DFT results

Calculations on the reaction O-H* + Hf(OtBu)4 → O-Hf(OtBu)3* + tBuOH (Hf(OtBu)4 = tetrakis(tert-butoxo)hafnium) at a full inhibitor layer of acetic acid (bound by AcOH + OH* → C2H3O2* + H2O; 6.7 per nm²), less one molecule per cell, on a-HfO2 slab with 6.7 surface OH per nm² (A = 1.19 nm², P = 10 Pa) with transition-state theory on HSE06-D3(BJ)//r²SCAN+rVV10 (remark: not checked against measurements; a higher saddle may lie on the way; a surface atom is drawn up, over an unknown barrier; an unconfirmed saddle; one patch of a glass that a learned potential made; with estimated vibrations) yield a log10 of the reverse rate constant in s⁻¹ (250 °C) of 9.7 and a log10 of the reaction probability per collision (250 °C) of -13.2.

Calculations on the reaction Mo(NtBu)2(NMe2)2 → Mo(NtBu)2(NMe2)* + NMe2* (Mo(NtBu)2(NMe2)2 = bis(tert-butylimido)bis(dimethylamido)molybdenum) at a full inhibitor layer of 3-hexyne (bound by hexyne → C6H9* + ½ H2; 3.4 per nm²), less one molecule per cell, on bare W(110) surface (A = 1.48 nm², P = 10 Pa) with transition-state theory on rev-vdW-DF2//r²SCAN+rVV10 (remark: not checked against measurements; a higher saddle may lie on the way; a product has no bond to the surface, and might desorb; other bonds change too; the inhibitors move aside, over an unknown barrier; with estimated vibrations) yield a log10 of the reverse rate constant in s⁻¹ (250 °C) of -16.7.

Calculations on the reaction Ru(EtCp)2 → C14H17Ru* + H* (by C-H scission; Ru(EtCp)2 = bis(ethylcyclopentadienyl)ruthenium) on bare Mo(110) surface (A = 1.12 nm², P = 10 Pa) with transition-state theory on rev-vdW-DF2//r²SCAN+rVV10 (remark: this method missed its lab check on sticking probabilities; crowded by its periodic images) yield a log10 of the reverse rate constant in s⁻¹ (250 °C) of 1.7 and a log10 of the reaction probability per collision (250 °C) of 0.0.

Calculations on the reaction RuCp2 → C10H9Ru* + H* (by C-H scission, on the surface's metal atoms; RuCp2 = bis(cyclopentadienyl)ruthenium) on clean TiN (100) facet (A = 1.16 nm², P = 10 Pa) with transition-state theory on r²SCAN+rVV10 (remark: this method missed its lab check on sticking probabilities; a structure isn't fully relaxed) yield a log10 of the reverse rate constant in s⁻¹ (250 °C) of 11.2.

Calculations on the reaction O-H* + Ru(acac)3 → O-Ru(acac)2* + Hacac (Ru(acac)3 = tris(acetylacetonato)ruthenium) at a full inhibitor layer of (dimethylamino)trimethylsilane (bound by SiMe3(NMe2) + H* → SiC3H9* + C2H7N; 2.8 per nm²), less one molecule per cell, on a-SiO2 slab with 4.1 surface OH per nm² (A = 1.45 nm², P = 10 Pa) with transition-state theory on r²SCAN+rVV10 (remark: not checked against measurements; from a constrained structure, not a true saddle; one patch of a glass that a learned potential made; the slab has a lower form; the top may be a constrained point on the way into the layer; with estimated vibrations) yield a log10 of the reverse rate constant in s⁻¹ (250 °C) of 4.9 and a log10 of the reaction probability per collision (250 °C) of -18.6.

Calculations on the reaction AlMe3 → AlMe2* + Me* (AlMe3 = trimethylaluminium) at a full inhibitor layer of aniline (bound by aniline → C6H6N* + ½ H2; 1.9 per nm²), less one molecule per cell, on bare Ru(0001) surface (A = 1.57 nm², P = 10 Pa) with transition-state theory on rev-vdW-DF2//r²SCAN+rVV10 (remark: not checked against measurements; other bonds change too; with estimated vibrations) yield a log10 of the reverse rate constant in s⁻¹ (250 °C) of 10.3 and a log10 of the reaction probability per collision (250 °C) of 0.0.

Calculations on the reaction Ru(acac)2(CO)2 → Ru(acac)(CO)2* + acac* (with further changes of bonds; Ru(acac)2(CO)2 = bis(acetylacetonato)dicarbonylruthenium) on clean (001) surface of C54-type TiSi2 (A = 1.57 nm², P = 10 Pa) with transition-state theory on r²SCAN+rVV10 (remark: this method missed its lab check on sticking probabilities; a higher saddle may lie on the way; a lower, reacted state exists; crowded by its periodic images; other bonds change too; the slab has a lower form) yield a log10 of the reverse rate constant in s⁻¹ (250 °C) of 3.6.

Calculations on the reaction N-H* + MoO2Cl2 → N-MoO2Cl* + HCl at a full inhibitor layer of benzenethiol (bound by PhSH + NH2* → C6H5S* + NH3; 3.4 per nm²), less one molecule per cell, on amorphous Si3N4 with 4.3 NH2 and 4.3 NH per nm² (1.16 nm² cell, gas at 10 Pa) with transition-state theory on rev-vdW-DF2//r²SCAN+rVV10 (remark: not checked against measurements; its edge-sharing tetrahedra may be unusually reactive; one patch of a glass that a learned potential made; other bonds change too; the slab has a lower form; with estimated vibrations) yield a log10 of the reverse rate constant in s⁻¹ (400 °C) of 6.3, a Arrhenius activation energy of desorption of the gaseous product (400 °C) of 0.67 eV and a log10 of the rate constant of desorption of the gaseous product in s⁻¹ (400 °C) of 10.1.

Calculations on the reaction O-H* + SiMe2(NMe2)2 → O-SiMe2(NMe2)* + HNMe2 (SiMe2(NMe2)2 = bis(dimethylamino)dimethylsilane) on hydroxylated ZrO2(-111) in the monoclinic phase, with 4.5 bridging OH/nm² (A = 1.33 nm², P = 10 Pa) with transition-state theory on r²SCAN+rVV10 (remark: this method missed its lab check on sticking probabilities) yield a log10 of the reverse rate constant in s⁻¹ (250 °C) of -2.9 and a log10 of the reaction probability per collision (250 °C) of -3.6.

With transition-state theory on optB88-vdW//r²SCAN+rVV10, we obtain for the reaction [C2H5O]* + Mo(NtBu)2(NMe2)2 → NMe2* + [C2H5O]Mo(NtBu)2(NMe2) (Mo(NtBu)2(NMe2)2 = bis(tert-butylimido)bis(dimethylamido)molybdenum) at a full inhibitor layer of ethanol (bound by EtOH + OH* → C2H5O* + H2O; 5.4 per nm²) on amorphous Al2O3 with 7.2 OH per nm² (1.11 nm² cell, gas at 10 Pa) (remark: not checked against measurements; from a constrained structure, not a true saddle; in the adsorbed product the ligand only bridges to the surface; one patch of a glass that a learned potential made; the constraint may raise the top; the products lie above the transition state; the slab has a lower form; with estimated vibrations) a log10 of the reverse rate constant in s⁻¹ (250 °C) of 9.1.

With transition-state theory on HSE06-D3(BJ)//r²SCAN+rVV10, we obtain for the reaction C6H6N* + H2 → aniline + H* at a full inhibitor layer of aniline (bound by aniline + OH* → C6H6N* + H2O; 4.2 per nm²) on Cu2O(100) with 5.6 bridging OH per nm² (a model of copper's native oxide) (1.43 nm² cell, gas at 10 Pa) (remark: r2SCAN+rVV10 missed its lab check on layers' densities and losses; a higher saddle may lie on the way; a lower path may exist) a log10 of the reverse rate constant in s⁻¹ (250 °C) of 2.4 and a log10 of the reaction probability per collision (250 °C) of -17.9.

Calculations on the reaction MoCl5 → MoCl4* + Cl* at a full inhibitor layer of (dimethylamino)trimethylsilane (bound by SiMe3(NMe2) + H* → SiC3H9* + C2H7N; 3.9 per nm²), less one molecule per cell, on a-Ta2O5 slab with 4.7 surface OH per nm² (A = 1.27 nm², P = 10 Pa) with transition-state theory on r²SCAN+rVV10 (remark: not checked against measurements; a higher saddle may lie on the way; a product has no bond to the surface, and might desorb; an unconfirmed saddle; one patch of a glass that a learned potential made; the slab has a lower form; with estimated vibrations) yield a log10 of the reverse rate constant in s⁻¹ (400 °C) of 3.5.

Calculations on the reaction Hf(NMe2)4 → C8H23HfN4* + H* (by C-H scission; Hf(NMe2)4 = tetrakis(dimethylamido)hafnium) at a full inhibitor layer of 3-hexyne (bound by hexyne → C6H9* + ½ H2; 2.7 per nm²) on bare Cu(111) (1.48 nm² cell, gas at 10 Pa) with transition-state theory on optB88-vdW//r²SCAN+rVV10 (remark: not checked against measurements; a product has no bond to the surface, and might desorb; an unconfirmed saddle; the inhibitors move aside, over an unknown barrier; with estimated vibrations) yield a log10 of the reverse rate constant in s⁻¹ (250 °C) of 12.3.

Calculations on the reaction MoCl5 → MoCl4* + Cl* at a full inhibitor layer of bis(dimethylamino)dimethylsilane (bound by SiMe2(NMe2)2 + H* → SiC4H12N* + C2H7N; 1.9 per nm²) on disordered RuO2 layer on Ru(0001), with 3.8 OH per nm² (a model of ruthenium's native oxide) (1.57 nm² cell, gas at 10 Pa) with transition-state theory on rev-vdW-DF2//r²SCAN+rVV10 (remark: not checked against measurements; from a constrained structure, not a true saddle; its electronic state is in doubt; one patch of a glass that a learned potential made; other bonds change too; with estimated vibrations) yield a log10 of the reverse rate constant in s⁻¹ (400 °C) of 10.3.